TiNiGe half-Heusler; r²SCAN+rVV10; mean atomic volume: 14.7 Å3/atom
GeAs2 [Pbam]; r²SCAN+D3(BJ)-ATM; mean atomic volume: 24.1 Å3/atom
ordered Cd$_{0.2}$Hg$_{0.2}$Mg$_{0.1}$Zn$_{0.5}$Se [Pm]; GGA-PBEsol; mean atomic volume: 25.2 Å3/atom
La4RuZn3 [Fmmm]; PET-OMat-S (machine-learned potential); mean atomic volume: 25.6 Å3/atom
ordered Ga$_{0.25}$Al$_{0.75}$P$_{0.5}$As$_{0.5}$ [Amm2]; r²SCAN; mean atomic volume: 21.6 Å3/atom
ordered Sn$_{0.5}$Si$_{0.5}$SSe [P1]; rev-vdW-DF2; mean atomic volume: 22.3 Å3/atom
ZrSHCl [R3m]; PET-OMat-S+D3(BJ) (machine-learned potential); mean atomic volume: 16.6 Å3/atom
ordered MgS$_{0.2}$Te$_{0.6}$Se$_{0.2}$ [Cm]; HSE06; mean atomic volume: 29.6 Å3/atom